DFT results

With PET-OMat-S (machine-learned potential), we obtain for MgY₂GeN₄ (I4̄2m) a minimum optical phonon frequency ω_min at the Γ point (imaginary modes negative) of 164.7 cm^-1. With DFT-PBEsol, we obtain for LaAgCdAs₂ (P3m1) a CBM effective mass of 0.11 m_e. With WC, we obtain for MoRu3Al2 (Cmmm) an average DOS within approximately ±0.2 eV of the Fermi level of 0.360 states/eV per atom. With DFT-r2SCAN, we obtain for KNaSr₂Br₆ (R3) an average volume per atom of 36.5 A^3/atom. Calculations on Rb₄Br₃I (Cmmm) with GAM (remark: doubtful: it includes the strain energy of another functional's geometry) yield a formation energy from the elements of -1.72 eV/atom. Calculations on delafossite YCuO₂ (R3̄m) (-2% isotropic strain within the (112̄0) plane) with vdW-DF3-opt1 yield an average volume per atom of 14.8 A^3/atom. Calculations on In₃AlP₃Sb (Cm) with SevenNet-l3i5 (machine-learned potential) yield a formation energy from the elements of -0.26 eV/atom. With HISS, we obtain for Zr₂N₂Se (P6₃/mmc) (-0.5% isotropic strain within the (0001) plane) a minimum optical phonon frequency ω_min at the Γ point (imaginary modes negative) of 74.12 cm^-1.